Calculated properties

According to ωB97M-V/C-PCM//B3LYP-D4, the joint attack of HF and H3O⁺ on Si(OH)3-OAl(OH)2(H2O) (a cluster representing aluminum silicate) that breaks the Si–O bond in water (reactants plus 3 explicit H2O, preformed etchant complex conc. 1 M, associative mechanism) (remark: this method missed its lab check; includes the metal's uptake of water; the metal may hold too few waters; forms with a further bridge, which can be much lower, were left out) has a ΔG of the product complex vs. separated reactants (25 °C) of -61.8 kJ/mol.
According to optB86b-vdW on r2SCAN geometries, vacancy-mediated Na diffusion in cubic Mo3Si (space group Pm-3n) (occupying the Mo lattice site, associated with a missing Mo atom) (remark: not checked against measurements; activation energies built on it missed their lab check) has a migration energy along [010] of 3.38 eV, an upper bound on the barrier to 3D long-range migration, Em of 3.61 eV and a peak energy of the highest impurity–vacancy exchange step, measured from the most strongly bound impurity–vacancy pair of 3.38 eV.
According to rev-vdW-DF2, S_Co in CoAl(110) (Al/Co-terminated, site depth 2.1 Å) (S moves off-site on relaxation) (remark: metastable, as a structure with a displaced host atom lies lower) has a z(S) − z(top atoms of clean surface) of -1.22 Å, an off-center displacement of S of 1.13 Å, a r(S–nearest Co) of 2.23 Å, a r(S–nearest Al) of 2.36 Å, an AIM atomic charge q_S of -1.32 e and a maximum displacement of the host atoms of 0.94 Å.
At the PBEsol on HSE06 geometries level, O on P's site next to Si on In's site in zinc-blende InP (space group F-43m) (charge +1, spin 1/2, about Cs symmetry, nucleus: In with 4 P at 2.55 to 2.57 Å, 4.16 Å from the atom with the most spin, mean of 2 alike) (remark: this charge is never the stable one) shows a site spin magnetisation (Voronoi-cell integration) of 0.013 electrons.
According to transition-state theory on HSE06-D3(BJ)//r2SCAN+rVV10, the etch step (*Ge)2(*GeH)GeF + HCl(g) → (*Ge)2GeClF + *GeH2 (HCl breaking the Ge-Ge dimer bond) on Ge(100)-(2×1):H with one H per dimer atom (in-plane cell area of 1.28 nm²) (remark: r2SCAN+rVV10 missed its lab check on barriers) has a log10 of the rate constant in s⁻¹ for passage from the adsorbed state through the TS at 25 °C of -12.9, a log10 of the rate constant in s⁻¹ for passage from the adsorbed state through the TS at 250 °C of -1.8 and a log10 of the rate constant in s⁻¹ for passage from the adsorbed state through the TS at 600 °C of 4.1.
At the HSE06-D3(BJ)//r2SCAN+rVV10 level, the etch step HCl(g) → Cl (on 1 Zr) + H (on 1 O), with the surface's Zr-F, Zr-F and Zr-F formed, and F-Zr, Zr-F and Zr-F parted (HCl splitting its H-Cl bond, starting over Zr and O) on fluorinated monoclinic ZrO2(-111), with 18.0 F per nm² (1.33 nm² cell) (remark: not checked against measurements; the surface is metastable, as it has a lower form) shows an initial-state adsorption energy Ead (negative for binding) of -0.39 eV and a relative energy of the product (separated reactants = 0) of 0.46 eV.
At the HSE06 hybrid DFT level, a Pt atom occupying a Ta lattice site in anosovite-type Ta3N5 (8f site, 6-fold N coordination, ⟨d⟩ = 2.09 Å) (remark: spin-orbit coupling matters here, and is left out; less sure for a partly filled d or f shell) shows a (+3/-1) transition level above the valence band of 1.02 eV and a (+3/-1) transition level below the conduction band of 1.25 eV.
According to r2SCAN meta-GGA, polar orthorhombic HfO2 (No. 29) with 3.12% of the anions replaced by N and 1.56% of the O sites vacant to balance charge (sharing the in-plane lattice of the polar phase's (001) film at 0% biaxial strain, in the orientation where its own energy is lowest, Hf32O61N2 computational cell) (remark: not checked against measurements) has a shortest edge length of the pseudo-cubic unit cell of 5.032 Å, a bpc (apc ≤ bpc ≤ cpc) of 5.077 Å and a long-axis lattice parameter of the pseudocubic cell of 5.242 Å.
At the HISS level, a Si vacancy with added H near the interface of HfO2/SiO2 on Si0.75Ge0.25(001) strained to Si (3.1 Å beneath interface 1 in Si0.75Ge0.25, upper (001) Si0.75Ge0.25–SiO2 interface) (remark: one site in one model; a nearby site is lower; a lower state of another sort isn't counted; not checked against measurements) shows a ΔE_rxn for passivation at EF = (EC + EV)/2 of Si0.75Ge0.25 (molecular H2 reservoir, negative = exothermic) of -1.18 eV.
According to r2SCAN meta-GGA, an O atom (bonded to 1 In, 1 Ga and 2 Zn; 3.17 Å from the defect) at an O vacancy (charge 0; the missing O was bonded to 1 In and 3 Zn; nearest metals Zn at 1.5 Å, Zn at 1.6 Å, Zn at 1.6 Å, In at 2.4 Å and Zn at 3.6 Å) in amorphous indium gallium zinc oxide with an atomic ratio of In:Ga:Zn = 1:1:4 (remark: not checked against measurements; a learned potential made the glass; with the core hole its sign may differ) has an O 1s XPS binding energy shift (initial-state approximation) referenced to the mean of all O sites in the defect-free film of 0.43 eV and an initial-state O 1s core-level binding energy shift relative to the same atom in the defect-free structure of -0.07 eV.
According to r2SCAN+rVV10, a T-phase (P42/nmc) ZrO2 (101) film with 6 layers of metal ions and vacuum on both sides (bare slab with 2 Al replacing Zr in the second cation layer and 1 oxygen vacancy per 45 Å² in-plane cell, indices in the 3.6 × 3.6 × 5.2 Å basis) (remark: not checked against measurements) has a mean doping-induced bond-vector change in cation layer 1 from the dopant-side face of 0.59 Å, a mean doping-induced bond-vector change in cation layer 2 from the dopant-side face of 0.62 Å, a mean doping-induced bond-vector change in cation layer 3 from the dopant-side face of 0.15 Å, a mean doping-induced bond-vector change in cation layer 4 from the dopant-side face of 0.03 Å, a mean doping-induced bond-vector change in cation layer 5 from the dopant-side face of 0.02 Å and a mean doping-induced bond-vector change in cation layer 6 from the dopant-side face of 0.06 Å.
According to B3LYP-D4/C-PCM, the aqueous cleavage of the Ge-Ge bond of Ge(OH)2-Ge on an edge of a ten-atom cage cut from germanium and capped with H, as on a (100) face (a cluster model of germanium) by F⁻ (3 added explicit waters, c(etchant) = 1 mol/L, along the associative path) (remark: this method missed its lab check; ωB97M-V's barriers for Ge and SiGe are far above those from measured etch rates) has a free-energy increase ΔG at 25 °C between the two states identified by ωB97M-V as setting the barrier of 132.9 kJ/mol.
At the r2SCAN molecular dynamics level, a knocked-on carbon atom in hexagonal SiC (space group P63mc) (4H polytype, PKA on one of the inequivalent sites with 4 Si nearest neighbors, 192-atom supercell at 0 K, recoil away from a bonded neighbor about 3° off that bond axis, 68° from the closest bond direction, 112° from the c axis, impact parameter 1.6 Å with the Si atom 3.2 Å ahead) shows a max. PKA displacement (E_PKA = 11.9 eV) of 1.63 Å, a max. PKA displacement (E_PKA = 14.3 eV) of 1.85 Å, a max. PKA displacement (E_PKA = 17.2 eV) of 3.03 Å, a max. PKA displacement (E_PKA = 20.6 eV) of 4.27 Å, a max. PKA displacement (E_PKA = 22.6 eV) of 6.03 Å and a max. PKA displacement (E_PKA = 24.8 eV) of 5.65 Å.
At the ωB97M-V//ωB97X-D3(BJ) level, the gas-phase dissociative electron attachment e⁻ + Cr(CO)5(SMe2) → Cr(CO)5⁻ + Me2S (remark: not checked against measurements) shows a thermochemical threshold at 0 K of -0.56 eV.
According to ωB97M-V/SMD//B3LYP-D4, the second transition state in the aqueous cleavage of the Mo-N bond of MoO2(OH)-NHMoO2OH (a cluster model of the oxidised surface of a nitride of Mo) by F⁻ (3 further explicit waters, etchant at 1 mol/L, a path on which the metal first binds the new group; at this point: Mo-N breaks) has a Wiberg bond order (WBO) of the molybdenum–nitrogen bond to the leaving group of 0.04, a charge of the central Mo in Knizia's intrinsic atomic orbital scheme of 1.93 e and an IAO charge q(N) of the leaving atom of -0.95 e.
According to HSE06 hybrid DFT, a pair made of a Nb atom occupying a Hf lattice site and a Zr atom occupying a Hf lattice site in m-HfO2 (charge -1, spin 1, about C1 symmetry, nucleus: Nb with 7 O at 2.11 to 2.28 Å, part of the defect and with the most spin) (remark: transition-metal guests' couplings missed their lab check; much of the isotropic part may be the PAW potential's error; the PAW potential put a test molecule's isotropic part far off; the orbital term is left out, and may be large) has an isotropic part of the ⁹³Nb hyperfine tensor of -256 MHz.
At the r2SCAN meta-GGA level, F_O in amorphous In-Ga-Zn-O (In:Ga:Zn = 3:1:2) (remark: a learned potential made the glass; not checked against measurements; a lower hop is often missed; one hop doesn't show how mobile it is; the sites that gave a value needn't be typical) shows a site-to-site standard deviation of the lowest single-hop migration barrier of F in charge state +1 of 0.53 eV.
According to r2SCAN meta-GGA, a Ga atom (bonded to 4 O; 2.67 Å from the defect) at interstitial H (charge -1; as H on metal; nearest metals Ga at 1.5 Å, Ga at 2.6 Å, Ga at 2.7 Å, In at 2.8 Å and Ga at 3.1 Å) in amorphous In-Ga-O with In:Ga = 1:5 (remark: not checked against measurements; a learned potential made the glass; usually not the lowest form at this charge; includes a lasting rearrangement of the glass; without the cell's charged background, about 0.2 eV higher per unit of positive charge; with the core hole its sign may differ) has a Ga 1s XPS binding energy shift (initial-state approximation) referenced to the mean of all Ga sites in the defect-free film of -0.19 eV and an initial-state Ga 1s core-level binding energy shift relative to the same atom in the defect-free structure of 0.03 eV.
According to LAK on r2SCAN geometries, cubic BN (F-43m) with Ge on 1.56% of the B sites (1.3×10²¹ cm⁻³) (periodic array of neutral dopants, at the undoped r2SCAN lattice, no spin-orbit coupling) (remark: the same calculation in HSE06 missed its lab check) has a calculated energy gap change of the dopant-free host with an equal number of excess electrons in a homogeneous neutralizing background of -0.022 eV, an electron optical mass in the jellium-doped pure host at equal carrier density of 0.425 m_e and an unscreened plasma frequency of the undoped host with the same number of electrons in a jellium background of 2.08 eV.
At the r2SCAN meta-GGA level, a pair made of a Nb atom occupying a W lattice site and an O atom occupying a Se lattice site in 2H-WSe2 (space group P63/mmc) (2H polytype, at the measured lattice, charge -1, Cs symmetry, local vibrational mode: the 3rd highest of 5) shows a harmonic frequency of 474 cm^-1 and a harmonic vibrational frequency with ¹⁸O substituted for ¹⁶O at the defect O atom of 449 cm^-1.
According to RPBE//rev-vdW-DF2, decomposition of SiH2I2* to SiH2I* + I* on Co/Si-terminated CoSi(100) preloaded with 1.9 (EtCp)/nm² (A = 1.56 nm²) (remark: not checked against measurements; it may split as it lands) has an energy of reaction with all species adsorbed separately of -0.58 eV.
According to r2SCAN meta-GGA, (111) cleavage through a layer of substitutional Se on Rh sites in cubic Rh (space group Fm-3m) (Se areal density 4.0 nm⁻², i.e. 1 per 4 in-plane primitive cells, uncharged cell, interlayer spacing 2.19 Å at the cut) (remark: r2SCAN probably overstates the clean faces' magnetism) has a rigid decohesion energy at an opening of 0.25 Å of 0.328 J m⁻², a rigid decohesion energy at an opening of 0.45 Å of 0.818 J m⁻², a rigid decohesion energy at an opening of 0.65 Å of 1.324 J m⁻², a rigid decohesion energy at an opening of 0.9 Å of 1.881 J m⁻², a rigid decohesion energy at an opening of 1.4 Å of 2.660 J m⁻² and a rigid decohesion energy at an opening of 2.2 Å of 3.223 J m⁻².
At the r2SCAN+rVV10 level, parallel-stacked bilayer CdBr2 in the AbC BcA configuration (site order: bottom to top, uppercase = anion) shows an interlayer gap Δz between the interfacial atomic planes of 3.192 Å, an interlayer shear mode frequency in the rigid-layer approximation of 13.1 cm^-1 and an ω_LBM (rigid layers) of 26.3 cm^-1.
According to r2SCAN+rVV10//rev-vdW-DF2, CH3OH* → CH3O* + H* on ethylbenzene-precovered Ru(10-15) (1.8 molecules/nm²) (1.69 nm² cell, PhEt: ethylbenzene) (remark: the same calculation in rev-vdW-DF2 missed its lab check on clean surfaces' barriers) has an activation energy (Ea) relative to the adsorbed reactant state of 0.38 eV and a reverse activation barrier from the separately adsorbed products of 1.56 eV.
According to r2SCAN with a full core hole, an O atom (neighbours Ga at 1.82 Å (which has 4 O), Ga at 1.88 Å (4 O), In at 2.28 Å (6 O); 2.59 Å from the defect) at an O vacancy (charge 0; the missing O was bonded to 2 In and 1 Ga; nearest metals In at 1.7 Å, In at 2.1 Å, Ga at 2.4 Å, Ga at 3.1 Å and Ga at 3.4 Å) in amorphous InGaZnO4 (cooled at 270 K/ps) (1 eV broadening, energy scale calibrated to ZnO's measured peak) (remark: such values missed their lab check; a learned potential made the glass; the structure isn't a minimum in HSE06) has an O K-edge absorption onset at a cross section of 0.25 Mb of 532.24 eV, a centroid energy of the O K-edge absorption spectrum between 528 and 548 eV of 538.31 eV, a X-ray absorption peak energy Ep (O K edge, 1st of 3 peaks) of 534.5 eV, a photon energy of O K-edge absorption peak 2 of 3 of 539.4 eV and an O K-edge XAS peak energy E_peak (3rd of 3) of 546.3 eV.
According to HSE06 ΔSCF on r2SCAN+rVV10 geometries, an N atom (bonded to 2 C and Si, and to Al of the surface) of intact adsorbed SiMe3(NMe2) on (0001) surface of AlN with three fluorine atoms for every four outermost aluminum atoms (surface concentration Γ = 1.00 nm⁻²) (remark: its lab check passed, but had no case like this; the slab has an unscreened polarization field; the slab's own field lowers the top's lines by roughly 0.55 eV against the substrate's; a bond of the surface opens) has a N 1s BE (vs. E_vac of the adsorbate-free surface, one-point calibration to experiment) of 405.66 eV and a N 1s chemical shift referenced to the substrate's own N 1s line of 2.18 eV.
At the ωB97X-D3(BJ) level, the bimolecular oxidative-addition reaction between RuH2(PF3)3(g) and NH3(g) producing RuH3(NH2)(PF3)3(g) (remark: a species has a lower, rearranged form; a species is a high-lying triplet, not what would really form) shows a ΔrS(298 K, 1 bar) of -112.2 J/(mol K) and a ΔZPVE from reactants to products of -18.2 kJ/mol.
At the LAK ΔSCF on r2SCAN geometries level, an O atom (neighbours Ga at 1.84 Å (which has 4 O), In at 2.17 Å (6 O), In at 2.19 Å (6 O)) in amorphous indium gallium zinc oxide with an atomic ratio of In:Ga:Zn = 3:1:1 (quenched, defect-free, sample ID 8) (remark: not checked against measurements; a learned potential made the glass) shows an O 1s core-level shift (CLS) from the mean O binding energy in the pristine film of 0.30 eV.
At the DFT-LDA level, rs-ZnO with 2.08% Sn and 2.08% charge-compensating vacancies on the cation sites (no applied stress, one SQS realization with cell contents Zn46SnO48) (remark: not checked against measurements) shows an a-axis lattice constant of 4.220 Å.
At the DFT (PBEsol) level, an SnS-type monolayer of SnSiSSe (Si and Se above, Sn and S below) (in a form with no polar shift, on its own relaxed lattice) (remark: not checked against measurements) shows an energy difference ΔE relative to the polar phase of 42.22 meV per 4-atom cell.
According to r2SCAN+rVV10, (Li, Zr) co-doped layered hexagonal GaN with 8.33% Li and 16.7% Zr on the cation sites, layers held flat (no applied stress, one SQS realization with cell contents Ga36Zr8Li4N48) (remark: not checked against measurements) has an a-axis lattice constant of 3.401 Å and a c-axis length of 4.625 Å.
At the RPBE level, Mn on a Si site at the Σ5 (310)[001] symmetric tilt grain boundary of CaF2-type CoSi2 (solute coverage of one atom per 0.89 nm²) (remark: not checked against measurements; the fracture surfaces are metastable; the host has moments that may be an artifact) shows a solute-induced change in the work of separation per solute atom in the Rice-Wang model, solute staying where cleavage leaves it (negative = embrittling) of -0.05 eV.